Computed values

Formula  Space group  System  Functional  Heat of formation [eV/atom]  experimental value
Li$_{11}$Fe$_2$N$_7$  P1, No. 1  -  DFT (r2SCAN)  -0.51  -
Li$_5$ReO$_6$  C2/m, No. 12  -  DFT (PBE)  -1.99  -
Be$_2$PtS$_3$  P$\bar{4}$m2, No. 115  -  DFT (r2SCAN)  -0.99  -
K2SnF6  C2/m  no spin  r2SCAN+U  -2.97  -
P$_6$S$_3$  C2/c, No. 15  -  r2SCAN+D4  0.15  P4S2 (phase not stated): formation enthalpy = -104 kJ/mol (298 K)
ScPt$_2$Si$_2$  Pbcm, No. 57  -  DFT (r2SCAN)  -0.98  -
Mn$_5$Si$_3$  P6$_3$/mcm, No. 193  -  DFT (PBEsol)  -0.37  formation enthalpy = -200.9 kJ/mol (298 K)
CaLaNiO4  P4/mmm  -  DFT (r2SCAN)  -2.65  -
NaBaBO$_3$  C2/m, No. 12  -  hybrid DFT (HSE06)  -2.60  -
NbVP  Pnma, No. 62  -  DFT (r2SCAN)  -0.99  -
CsGdTe$_4$  P4/nbm, No. 125  -  DFT (r2SCAN)  -1.12  -
LiZr2N3  C2/m  -  DFT (r2SCAN)  -1.66  -
Cs$_2$TlCuF$_6$  Fm$\bar{3}$m, No. 225  -  DFT (PBE)  -2.11  -
Cs2PtN2  Immm  -  r2SCAN+rVV10  -0.08  -
NdAgSe2  R-3m  -  r2SCAN+rVV10  -1.37  -
Mn$_7$Bi$_8$  P$\bar{3}$m1, No. 164  -  r2SCAN+rVV10  -0.02  -
SrCaBeZnSi$_2$  P2$_1$/m, No. 11  no spin  DFT (r2SCAN)  -0.44  -
erlichmanite (osmium disulfide)  -  -  DFT (r2SCAN)  -0.50  formation enthalpy = -146 kJ/mol (298 K)
Nb$_3$TeSe$_2$Cl$_3$  Cm, No. 8  -  r2SCAN+rVV10  -1.22  -
LiFeF$_4$  P2$_1$2$_1$2, No. 18  -  r2SCAN+U  -2.82  -
Cs$_2$AgCl$_4$  P4/mmm, No. 123  -  r2SCAN+rVV10  -1.60  -
NbOs$_2$Ir  Cmcm, No. 63  no spin  DFT (r2SCAN)  -0.31  -
NbI$_2$BrCl  Pmmm, No. 47  -  r2SCAN+rVV10  -0.94  -
ZrTaN$_3$  R$\bar{3}$, No. 148  -  DFT (r2SCAN)  -1.47  -